Computed values

CsKGeCl6 [F-43m] by PET-OMat-S (machine-learned potential) -> formation enthalpy -1.57 eV atom⁻¹